First-principles data

We ran r2SCAN meta-GGA on F at the Σ11 (113)[1-10] symmetric tilt grain boundary of fcc Cu (most stable interstitial site, one solute atom per 0.85 nm²) (remark: this method missed its lab check) and found that its segregation energy from a substitutional site in bulk Cu (negative if bound) is -0.02 eV.